Calculated properties

formula, space group, case, method, result
V-Mo-Co compound V2MoCo, Fm-3m, "Va_Co⁰, 32-atom cell", r2SCAN+rVV10, mean density of states in a window of roughly ±0.4 eV centred on EF 0.828 states/eV per atom; near-EF spin polarization 32.24 %; total spin magnetic moment of the cell 6.107 μB; maximum local spin moment 1.344 μB
Ca-La compound Ca3La5, P4/mmm, -, WC, mean density of states in a window of roughly ±0.4 eV centred on EF 1.487 states/eV per atom
WC-type RuB, -, "N_B, 5.56% N", DFT-r2SCAN, mean density of states in a window of roughly ±0.4 eV centred on EF 0.293 states/eV per atom
BaYP2O8, P-3m1, -, HSEsol, mean density of states in a window of roughly ±0.4 eV centred on EF 0.631 states/eV per atom
rhombohedral BaBiO3, -, "As_O, 1 in 18", DFT-PBEsol, mean density of states in a window of roughly ±0.4 eV centred on EF 0.084 states/eV per atom
Co-Pt compound CoPt2, P-62m, "Au_Pt (12-fold site), 1 in 18", DFT-r2SCAN, mean density of states in a window of roughly ±0.4 eV centred on EF 0.794 states/eV per atom; near-EF spin polarization -60.70 %; total spin magnetic moment of the cell 25.78 μB; maximum local spin moment 2.312 μB
palladium indium antimonide Pd6InSb, P-6m2, -, BEEF-vdW, mean density of states in a window of roughly ±0.4 eV centred on EF 0.451 states/eV per atom
barium gold gallium germanide BaAu2GaGe, Cmme, -, DFT-PBEsol, mean density of states in a window of roughly ±0.4 eV centred on EF 0.495 states/eV per atom
HfMoGa6, P4/mmm, "Ta substituting for Hf, 1 in 4", WC, mean density of states in a window of roughly ±0.4 eV centred on EF 0.423 states/eV per atom
BaZn2Ga6, P4/mmm, "neutral Ga vacancy (10-fold site), 36-atom cell", DFT-HSE06, mean density of states in a window of roughly ±0.4 eV centred on EF 0.285 states/eV per atom
D022 TiAl3, -, "Hg_Al (site 1 of 2), 1 in 27", DFT-PBEsol, mean density of states in a window of roughly ±0.4 eV centred on EF 0.492 states/eV per atom
hafnium ruthenium boride Hf2Ru6B, Fm-3m, "Ga_B, 1 in 4", DFT-PBEsol, mean density of states in a window of roughly ±0.4 eV centred on EF 1.074 states/eV per atom
hafnium niobium oxide HfNbO4, P-421m, "F_O (next to 2 Hf and 1 Nb), 1 in 16", DFT-PBEsol, mean density of states in a window of roughly ±0.4 eV centred on EF 0.503 states/eV per atom
YAuIn, P31m, "neutral Y vacancy, 27-atom cell", DFT-HSE06, mean density of states in a window of roughly ±0.4 eV centred on EF 0.396 states/eV per atom
Cu2HgGeSe3Te, Cm, "Sb_Ge, 1 in 4", DFT-HSE06, mean density of states in a window of roughly ±0.4 eV centred on EF 0.093 states/eV per atom
Pt4Cu3, R3, "Pd substituting for Pt (site 1 of 2), 1 in 16", DFT-r2SCAN, mean density of states in a window of roughly ±0.4 eV centred on EF 0.764 states/eV per atom